Simulation summary

## C1 Re2 Si1 Y1 in Cmcm, #63, P = 8 GPa
r2SCAN meta-GGA results
calculated E_gap: 0.0 eV

## MgZnSi2N4 in P21
HSE06@PBE results
calculated E_gap: 4.9 eV